Calculations on Ti4W (I4/m) with DFT (PBEsol) (remark: without LO-TO splitting) yield a top zone-centre optical mode of 261 cm⁻¹.
With rVV10, we obtain for Cu2CrS4 (I-42m) (at 2 GPa) (remark: without LO-TO splitting) a top zone-centre optical mode of 456 cm⁻¹.
Calculations on ordered Ba0.5Sr0.5O2 (Cmmm, orthorhombic) with MACE-MPA-0 (machine-learned potential) yield a min. optical phonon freq. at Γ (imag. as negative) of -35.14 cm⁻¹.
With SG4, we obtain for In2AlP2As (I-4m2, tetragonal) (at 1 GPa) a calculated minimum direct energy gap of 0.988 eV.